Simulation summary

| Formula | Symmetry | System | Functional | Result |
|---|---|---|---|---|
| IrCo₃ | Pm3̄m | - | SevenNet-l3i5 (machine-learned potential) | volume per atom 11.5 Å³ per atom |
| Ni₂In₃ | P3̄m1 | ε_[112̄0] = -1.5%, uniaxial | v2-sregTM | DOS within ~0.2 eV of E_F 0.334 states/eV per atom |
| cubic perovskite strontium metasilicate | - | -1.5% (001) biaxial strain, out-of-plane dimension fixed | PET-OMAD-S (machine-learned potential) | energy relative to the unstrained structure 7.115 meV/atom; average in-plane stress (σ_xx + σ_yy)/2 (tensile > 0) -8.125 GPa |
| ordered Zr₀.₅Ti₀.₅S₁.₅Se₀.₅ | Cm | - | r²SCAN+D3(BJ) | Ti-site bond length averaged over the 6 nearest neighbours 2.478 Å |